Calculated properties

## tetragonal CPb3 (P-4m2)
PET-MAD-S 1.6 (machine-learned potential) results
remark: without LO-TO splitting
top zone-centre optical mode: 479 cm⁻¹

## orthorhombic BiFeO6PbTi (Imm2), +3% biaxial strain parallel to (001)
DFT-r2SCAN results
total magnetic moment per atom: 0.5 μB per atom

## orthorhombic Mo3VSe8 (molybdenum vanadium selenide) (Pmm2), sheared by +1.5% between the [001] and [010] axes
PBE+D2 results
average DOS within approximately ±0.4 eV of the Fermi level: 0.284 states/eV per atom

## trigonal CMo2Nb2P3 (P3m1)
DFT-PBEsol results
average DOS within approximately ±0.2 eV of the Fermi level: 0.306 states/eV per atom

## rhombohedral BiRuO3 (bismuth ruthenium oxide) (R3c), uniaxially strained by -0.75% along [0001]
r2SCAN+rVV10 results
average DOS within approximately ±0.2 eV of the Fermi level: 0.629 states/eV per atom

## trigonal CdCu3O4 (cadmium copper oxide) (P3m1)
PET-OMat-S (machine-learned potential) results
K0: 116 GPa

## hexagonal Co6Ge5SiZr (P6mm), +3% biaxial strain parallel to (0001)
DFT-PBEsol results
remark: doubtful: the average over energy may be far from the value at the Fermi level itself, and can even change the other way
average DOS within approximately ±0.4 eV of the Fermi level: 0.738 states/eV per atom

## Pb2AlNbO6 (Amm2)
DFT-r2SCAN results
hole effective mass mh* harmonically averaged over directions: 0.492 m₀

## hexagonal Ge3Si (P-6m2), uniaxially strained by -1.5% along [0001]
Tersoff (force field) results
total energy per atom referenced to zero strain: 2.589 meV per atom
longitudinal stress in uniaxial tension (+) or compression (−): -2.479 GPa

## InI, sheet
DFT-PBEsol results
wavenumber of the lowest-lying optical phonon at the Brillouin zone centre (negative if imaginary): 26.85 cm⁻¹

## KCl (potassium chloride)
PBE+D3 results
K0: 15 GPa
lab value: bulk modulus = 18 GPa (298 K)

## TiSiO4 (P-6m2)
DFT-PBE results
remark: without LO-TO splitting
top zone-centre optical mode: 1157 cm⁻¹

## orthorhombic O6Si2Zr (C222), +2.4% biaxial strain parallel to (001)
DFT-PBEsol results
atomic volume: 17 A^3/atom

## hexagonal Mo2VReS8 (molybdenum vanadium rhenium sulfide) (P-6m2)
HSEsol results
total magnetic moment per atom: 0.1 μB per atom

## trigonal In2AlN3 (indium aluminum nitride) (P-3m1), P = 4 GPa
GW (G₀W₀@PBE) results
calculated lowest direct bandgap: 1.772 eV

## trigonal GeHfMg4O8 (P3m1)
DFT-PBE results
calculated band gap Eg: 3.4 eV

## tetragonal W3NbC4 (tungsten niobium carbide) (P4/mmm)
MACE-MPA-0 (machine-learned potential) results
K0: 307 GPa

## trigonal Al3As2Sb (P3m1), uniaxially strained by +1.5% along [1-100]
DFT-PBE results
calculated band gap Eg: 0.3 eV

## orthorhombic WMo3Te8 (tungsten molybdenum telluride) (Pmm2)
PBE+rVV10L results
remark: doubtful
electron effective mass: 0.53 m₀

## orthorhombic RuTaO4 (ruthenium tantalum oxide) (Cmmm)
DFT-PBEsol results
average DOS within approximately ±0.2 eV of the Fermi level: 0.649 states/eV per atom
spin polarisation of the electronic states near the Fermi level: -16.67 %

## anatase O2Ti (I41/amd)
DFT-PBE results
E_f: -3.0 eV per atom
lab value: formation enthalpy = -224.6 kcal/mol, or -3.247 eV/atom (anatase, 298 K)

## cubic Pb2ZrSnO6 (lead zirconium tin oxide) (Fm-3m), P = 2.5 GPa
PET-MAD-S 1.6 (machine-learned potential) results
atomic volume: 14 A^3/atom

## Cu2CdTiTe4 (I-42m)
DFT-PBE results
remark: doubtful
electron effective mass: 0.76 m₀

## CuGe2Zn3O6 (P4mm)
rev-vdW-DF2 results
atomic volume: 14 A^3/atom